According to harmonic transition-state theory on r2SCAN+rVV10//rev-vdW-DF2, cleavage of NH$_2$* into NH* and H* on Ir(111) with 7.8 NH per nm² preadsorbed (A = 1.03 nm²) (remark: the same calculation in rev-vdW-DF2 missed its lab check on clean surfaces' barriers; the layer has a lower arrangement that the search missed; the barrier may be far too high, as the path may not begin at the reactant's lowest pose; the barrier may be too low, as DFT didn't follow the whole path) has a log10 of the forward rate coefficient in s⁻¹ at 200 °C of -3.9, a log10 of the forward rate coefficient in s⁻¹ at 300 °C of -1.0, a log10 of the forward rate coefficient in s⁻¹ at 400 °C of 0.9 and a base-10 logarithm of the per-site reverse rate constant in s⁻¹ at 300 °C and unit coverages of 0.5.
At the r2SCAN with semicore states level, an O atom (bonded to 2 Ga and 1 Zn at 1.86 to 2.04 Å) in amorphous Ga-Zn-O with Ga:Zn = 1:1 (no defects, quench #6) (remark: such values missed their lab check; a learned potential made the glass) shows a ¹⁷O quadrupolar coupling constant C_Q of 4.54 MHz.
At the r2SCAN level, an O atom (bonded to 1 In and 3 Zn; 3.61 Å from the defect) at an O vacancy holding two H (charge 0; as two H on metals; the missing O was bonded to 2 Ga and 1 Zn; nearest metals Ga at 1.7 Å, Zn at 2.6 Å, Ga at 2.6 Å, Ga at 3.1 Å and Ga at 3.1 Å) in a-In–Ga–Zn–O with cation ratio In:Ga:Zn = 1:2:1 (remark: such values missed their lab check; a learned potential made the glass; includes a lasting rearrangement of the glass) shows a ¹⁷O quadrupolar coupling constant C_Q of -2.21 MHz and an electric field gradient asymmetry parameter of 0.57.
According to transition-state theory with Eckart tunneling on PW6B95-D3(BJ)//ωB97X-D3(BJ), the protonolysis reaction SiBr$_4$(g) + H$_2$O$_2$(g) → SiBr$_3$OOH(g) + HBr(g) (remark: the same calculation in ωB97M-V missed its lab check on rates) has a log₁₀[k$_∞$(100 °C)/(cm³ molec⁻¹ s⁻¹)] of -26.9, a log₁₀[k$_∞$(200 °C)/(cm³ molec⁻¹ s⁻¹)] of -24.2, a log₁₀[k$_∞$(300 °C)/(cm³ molec⁻¹ s⁻¹)] of -22.3 and a log₁₀[k$_∞$(400 °C)/(cm³ molec⁻¹ s⁻¹)] of -21.0.
According to r2SCAN+rVV10, the band of the antisymmetric deformation of CH3 bonded to O (4 modes per cell) at the reacting site after the step O-Hf(OMe)3* → O-HfH(OMe)2* + H2C=O (earlier: Hf(OMe)4 monomer binds at O-H and loses OMe as MeOH) on alpha-cristobalite SiO$_2$ (101) surface carrying 4.9 × 10¹⁴ single silanols/cm² (simulation cell of 1.6 nm²) (remark: such values missed their lab check in r2SCAN+rVV10; the product may have lower forms) has a harmonic wavenumber of the lowest mode in the band of 1483 cm-1 and a highest harmonic normal-mode frequency within the band of 1494 cm-1.
According to r2SCAN+rVV10//rev-vdW-DF2, solid Al2(C7H17N2O)2(Me)4 (C7H17N2O has SMILES CN(C)CC([O-])CN(C)C) (P$\bar{1}$ molecular solid, Z(prim) = 1, packing assumed isostructural with the In analogue (hypothetical), ordered approximant of a disordered structure) (remark: the same calculation in rev-vdW-DF2 missed its lab check on differences between like compounds; melting and decomposition are ignored) has a log10(p$_{vap}$/Pa) at 25 °C of -4.9, a log10(p$_{vap}$/Pa) at 75 °C of -1.5, a log10(p$_{vap}$/Pa) at 125 °C of 1.0, a log10(p$_{vap}$/Pa) at 175 °C of 3.0 and an equilibrium sublimation temperature at p = 1 Torr of 424 K.
At the LAK on r2SCAN geometries level, a Zn atom (bonded to 4 O at 1.90 to 2.17 Å) in amorphous Ga-Zn-O with Ga:Zn = 1:2 (no defects, quench #5) (remark: such values missed their lab check; a learned potential made the glass) shows a ⁶⁷Zn C_Q of -28.5 MHz.
According to transition-state theory on r2SCAN+rVV10, a single S adatom on bare W-terminated WC(0001) (remark: this method missed its lab check on barriers) has a per-path rate constant for hopping in the lowest-barrier direction at 25 °C of 0.031 s⁻¹, a per-path rate constant for hopping in the lowest-barrier direction at 100 °C of 24 s⁻¹, a per-path rate constant for hopping in the lowest-barrier direction at 250 °C of 46000 s⁻¹ and a per-path rate constant for hopping in the lowest-barrier direction at 400 °C of 3e+06 s⁻¹.
According to HSE06 on r2SCAN+rVV10 geometries, wurtzite GaN with Ca on 4.17% of the cation sites and Sn on 4.17% of the cation sites (stress-free, one quasi-random Ga44Ca2Sn2N48 cell) (remark: this method missed its lab check) has a calculated energy gap (counting any defect levels) of 2.92 eV.
According to CCSD(T)//ωB97X-D3(BJ), gaseous TiCl3(NSi2H6) (name: trichloro(disilylamido)titanium) (remark: not checked against measurements; the ion is at best metastable) has an adiabatic ionisation potential (AIP) of 9.68 eV.
According to HSE06 ΔSCF, an Al atom (bonded to 2 O at 1.78 to 1.84 Å, 1 C at 2.00 Å and 1 Al at 2.49 Å; 2.0 Å from the defect's centre; 1.1 Å into the amorphous Al2O3 from the interface at the C face (000-1) of 4H-SiC) at an O vacancy (charge -2; 1.8 Å into the amorphous Al2O3 from the interface at the C face (000-1) of 4H-SiC) in a stack of Al$_2$O$_3$/4H-SiC(0001) stack (remark: atoms' shifts narrowly missed their lab check; one small model of the interface; the frozen core made Al's shifts 12% off in test molecules) has an Al 2p binding energy shift with respect to the same atom without the defect of -2.50 eV.
According to PBEsol, randomly placed Nb atoms on Al sites in CuAl2 (I4/mcm) (6.2 per 100 lattice sites, or 9% of the Al sites) has a root mean square deviation (RMSD) of atomic positions from the lattice sites of 0.18 Å and a largest principal strain against the equal-volume perfect lattice in any cell, good to 2 points of 1.6 %.
According to PBEsol, Mg segregated at the Σ3 (111)[1$\bar{1}$0] symmetric tilt grain boundary in fcc Rh (solute coverage of one atom per 0.75 nm²) (remark: only its sign in r2SCAN was checked against measurements) has a ΔW$_{sep}$ per solute atom (Rice-Wang), solute at the most stable site of either fracture surface, negative for embrittlement of -0.69 eV.
According to ωB97X-D3(BJ), the post-reaction complex for the gas-phase ligand metathesis RuH(O)F$_3$ + BH$_3$ → RuH$_2$(O)F$_2$ + BH$_2$F (spin multiplicity 1) (remark: a species has a lower, rearranged form) has an entropy change from the isolated reactants at 298 K and 1 bar of -143.3 J/(mol K).
According to binary-encounter-Bethe (BEB) theory on Hartree-Fock orbitals with an ωB97M-V threshold, gaseous AlMe(nPr) (name: methyl(propyl)aluminium) (remark: this method missed its lab check) has a maximum total electron ionization cross section σ$_{max}$ of 14.9 Å².
At the r2SCAN molecular dynamics level, one impact of a neutral 15 eV Ar atom on reconstructed clean β-Si$_3$N$_4$(0001) (perpendicular impact, aimed 1.78 Å laterally from a N atom lying 0.8 Å beneath the top and 0.46 Å from a Si atom 1.9 Å beneath the top, 0 K slab) (remark: not checked against measurements; one trajectory, not a mean) shows a residual broken-bond count in the slab of 0.00.
According to DD-PBE0 on HSE06 geometries, N on the B site (N$_\text{B}$) in BN (boron nitride) (F$\bar{4}$3m) (charge +1, spin 1/2, about C3v symmetry, nucleus: B with 4 N at 1.55 to 1.57 Å, 3.79 Å from the atom with the most spin, mean of 3 alike) has a ¹¹B isotropic HFCC of 3.50 MHz, a dipolar hyperfine coupling T of ¹¹B (A∥ = a$_{iso}$ + 2T) of 0.71 MHz, an e²qQ/h for ¹¹B of 0.10 MHz and an atomic spin population (Voronoi partitioning) of 0.004 electrons.
At the r2SCAN level, Ru (elemental ruthenium) (P6$_3$/mmc) (biaxial tension, ε$_{xx}$ = ε$_{yy}$, σ$_{zz}$ = 0, z ⊥ (11$\bar{2}$0)) (remark: not checked against measurements; in r2SCAN an instability sets in before the peak) shows an ideal biaxial strength (first maximum of the true stress) of 47.6 GPa, an engineering strain at the ideal biaxial strength of 14 % and an ideal biaxial strength normalised to the biaxial modulus (σ$_{max}$/M) of 0.067.
At the G0W0@ωB97X-D3(BJ)//ωB97X-D3(BJ) level, gaseous Al(NMe2)3 (name: tris(dimethylamido)aluminium) (remark: not checked against measurements) shows a negative of the energy of occupied level 2 relative to vacuum, counted from the highest, degenerate levels grouped of 8.8 eV, a negative of the energy of occupied level 3 relative to vacuum, counted from the highest, degenerate levels grouped of 11.5 eV, a negative of the energy of occupied level 4 relative to vacuum, counted from the highest, degenerate levels grouped of 12.8 eV, a negative of the energy of occupied level 5 relative to vacuum, counted from the highest, degenerate levels grouped of 13.6 eV, a negative of the energy of occupied level 6 relative to vacuum, counted from the highest, degenerate levels grouped of 14.8 eV and a negative of the energy of occupied level 7 relative to vacuum, counted from the highest, degenerate levels grouped of 15.2 eV.
At the r2SCAN level, Ca_Ga at an a-type edge threading dislocation in GaN (gallium mononitride) (P6$_3$mc) (Burgers vector 1/3⟨11-20⟩, line along [0001], glide plane (1-100), core structure: 5/7 ring, one defect per 10.4 Å of line) shows a nearest-neighbor distance of Ca in bulk, q = -1 of 2.22 Å and a Löwdin charge of Ca in the bulk, charge state -1 of 1.83 e.
According to B3LYP-D4/C-PCM, the second activated complex formed when an aqueous HF$_2$⁻ ion cleaves the scandium–nitrogen bond of the ScN model compound ScF$_2$(H$_2$O)-NHSc(OH)$_2$(H$_2$O) (3 further explicit waters, etchant at 1 mol/L, a path on which the metal first binds the new group; at this point: Sc-F forms) has a Sc-N bond distance (bond to the leaving group) of 2.173 Å, a magnitude of the imaginary wavenumber of 118 cm-1, a bond-forming Sc–F distance of 2.848 Å and a bond angle between the attacking and departing groups of 93 deg.
According to r2SCAN+rVV10, the reaction Nb-O + HF → Nb-F + H-O of one molecule with one Nb-O bond in amorphous Nb2O5 (at one 1.9 Å bond picked as typical, with the attacked Nb bonded to 6 O, and the leaving O to 3 Nb at angles of 106° and 131° to the bond) (remark: a learned potential made the glass; the attacked bond doesn't fully break) has a zero-point energy (ZPE) contribution to the transition state energy, referenced to the isolated molecule and the empty glass of 0.01 eV and a zero-point energy correction to the reaction energy (relative to the free gas and the empty glass) of 0.12 eV.
At the r2SCAN level, I bound to the Si vacancy in RhSi (rhodium monosilicide) (Pnma) (I adjacent to 6 Rh and 4 Si) (remark: rough, from a coarse k-mesh) shows a trace of the relaxation volume tensor of 12.6 Å3.
According to HSEsol, Al on Si's site next to interstitial H in Si2N2O (Cmc21) (in its lowest form at each charge) (remark: the pair may not be bound; not checked against measurements) has a relaxation volume ΔV$_{rel}$ of the -2 charge state, Fermi energy at the valence band edge of 12.3 Å3, a relaxation volume of the defect with charge -2, electron chemical potential at the CBM of -6.6 Å3, a strain derivative of the defect formation energy, dE_f/dε, for biaxial tension in the (001) plane, q = -2, E$_F$ at the VBM of -152 meV/% and a formation energy strain slope, uniaxial tension ∥ [100], q = -2, E$_F$ − E$_{VBM}$ = 0 of -103 meV/%.
At the LAK on r2SCAN geometries level, an O atom (bonded to 2 In, 1 Ga and 1 Zn at 1.84 to 2.29 Å) in amorphous In-Ga-Zn oxide (In:Ga:Zn = 2:1:3) (defect-free, quenched sample 5) (remark: such values missed their lab check; a learned potential made the glass) shows a ¹⁷O quadrupolar coupling constant C_Q of -2.15 MHz.
According to LAK ΔSCF on r2SCAN geometries, a Ga atom (with a share of the trapped electrons; neighbours O at 1.85, 1.86 and 1.86 Å; nearest metal Ga at 2.41 Å; 3.45 Å from the defect) at interstitial H (charge -1; as a hydroxyl; nearest metals Ga at 2.3 Å, Zn at 2.5 Å, Ga at 2.7 Å, Zn at 2.8 Å and Ga at 2.9 Å) in amorphous Ga-Zn-O with Ga:Zn = 2:1 (remark: not checked against measurements; a learned potential made the glass; metals trap two of the electrons; without the cell's charged background, about 0.2 eV higher per unit of positive charge) has a Ga 2p binding energy relative to the average for gallium in the defect-free film of -0.89 eV.
According to HSE06, a C vacancy near the interface of SiO2 on 4H-SiC(1-100) (1.2 Å into the 4H-SiC from interface 2, at a site bonded to 4 Si, Fermi level at the VBM of 4H-SiC, against graphite) (remark: one site in one model; not checked against measurements) has a formation energy of the defect with charge q = +1 of 3.14 eV, a formation energy of the defect with charge q = 0 of 4.43 eV and a formation energy of the defect with charge q = -1 of 7.37 eV.
At the rev-vdW-DF2 on r2SCAN+rVV10 geometries level, one Kr atom in vitreous InGaZnO$_4$ (lowest-energy site in one cell, centered 2.27 Å from the nearest atom of the pristine glass, shortest contact Kr–Zn 2.65 Å) (remark: not checked against measurements; a learned potential made the glass; bonds of the glass change) shows a solution energy E$_{sol}$ (gas-phase reference, negative = bound) of 1.92 eV.
According to r2SCAN+rVV10, an antiparallel bilayer of CaI2 sliding from AbC AcB to AbC BaC stacking (sites lettered from the bottom, anions in capitals) (remark: this method missed its lab check) has a shear domain-wall width w from the Frenkel-Kontorova (FK) model of 3.09 nm.
At the ωB97M-V/C-PCM//B3LYP-D4 level, HF$_2$⁻-induced splitting of Al(OH)F(H$_2$O)-NHAl(OH)$_2$(H$_2$O) (AlN model cluster) at its Al–N bond under aqueous conditions (extra explicit waters: 3, etchant: 1 M, path: new group binds to the metal first) (remark: this method missed its lab check; rough, as its top isn't a saddle; the metal has fewer neighbors than in many solids, so may react far more easily than its film; the metal may hold too few waters; ωB97M-V's barriers on metals are below measured ones; forms with a further bridge, which can be much lower, were left out) shows a maximum Gibbs energy rise from the reactants or any minimum to a later transition state at 25 °C of 48.1 kJ mol⁻¹ and a log10 of the Eyring rate constant per bond (s⁻¹) at 25 °C and 1 M etchant of 4.4.
According to BEEF-vdW on rev-vdW-DF2 geometries, an ordered monolayer of the thiol C2H6S (R-SH → RS* + ½ H2, R = ethyl) on clean platinum (111) surface (packing density 4.28 molecules/nm², 2 per supercell) (remark: this kind of calculation missed its lab check; such changes were mostly too negative) has a work function shift ΔΦ on coating of -2.08 eV.
At the r2SCAN molecular dynamics level, one impact of a neutral 25 eV Ar atom on hydroxylated (0001) surface of α-Al$_2$O$_3$, with 15.3 nm⁻² bridging OH (normally incident, aim offset 0.1 Å from the highest Al atom, line passing H (0.8 Å above the top) at 1.63 Å and H (0.8 Å above the top) at 1.67 Å, slab 0 K, depth origin at the host's highest atom, increasing downward, negative above) (remark: one trajectory, not a mean) shows a distance from the impinging particle to its closest neighbor after 67.5 fs of simulation time of 2.27 Å, a distance from the impinging particle to its closest neighbor after 88.5 fs of simulation time of 2.22 Å, a distance from the impinging particle to its closest neighbor after 103.5 fs of simulation time of 2.25 Å, a distance from the impinging particle to its closest neighbor after 117 fs of simulation time of 2.34 Å, a distance from the impinging particle to its closest neighbor after 129 fs of simulation time of 2.95 Å and a distance from the impinging particle to its closest neighbor after 141 fs of simulation time of 3.26 Å.